Simulation summary

compound & space group & case & functional & remark & result \\
\hline
AgAuCs$_2$S$_2$ & Ama2, orthorhombic & - & DFT (PBEsol) & - & isotropic aggregate V$_S$ 1.726 km/s; Debye characteristic temperature from elastic data 188.7 K \\
In3BN2As2 & Pmm2 & - & LAK & doubtful: it includes the strain energy of another functional's geometry & E$_{form}$ 0.25 eV per atom \\
C2H6Cl5TaS & Cmc21 & - & rVV10 & - & E$_{form}$ -0.78 eV per atom \\
ordered Sc$_{0.5}$In$_{2.5}$BN$_4$ & P3m1, trigonal & - & r²SCANh & - & calculated E$_g$ 1.15 eV \\
IrPdSr & Imma, orthorhombic & - & HSE06 hybrid DFT & - & Debye characteristic temperature from elastic data 260.7 K \\
B7NP6 & I-4m2 & - & PET-MAD-S 1.6+D3(BJ) (machine-learned potential) & - & E$_{form}$ -0.43 eV per atom \\
CoFeMn & Pnma, orthorhombic & ε_[010] = -1%, uniaxial & HSE06 hybrid DFT & - & density of states N(E) averaged over approximately E$_F$ ± 0.4 eV 0.614 states/eV per atom; energy relative to the unstrained structure 1.759 meV per atom; applied uniaxial stress (σ > 0 for tension) -5.575 GPa \\
CuGa$_5$Ru$_4$ & P4/mmm, tetragonal & - & HSE06 hybrid DFT & doubtful: it includes the strain energy of another functional's geometry & E$_{form}$ -0.41 eV per atom \\
MgGaAlS3Se & Cm & - & SOGGA & - & E$_{form}$ -0.93 eV per atom \\
ordered TiS$_{0.5}$Se$_{1.5}$ & - & ultrathin sheet & r2SCAN meta-GGA & - & density of states N(E) averaged over approximately E$_F$ ± 0.2 eV 0.209 states/eV per atom \\
TaRh2Al & P4/mmm & -1% uniaxial strain along [110] & LAK & - & density of states N(E) averaged over approximately E$_F$ ± 0.2 eV 0.451 states/eV per atom; mean magnitude of the group velocity on the Fermi surface 6.478 10⁵ m/s \\
TaCoSe5 & Cmcm & on the lattice of TaCoTe5 & rVV10 & - & electron spin polarization in an energy window around E$_F$ -21.59 %; maximum site-projected spin moment 0.509 μB \\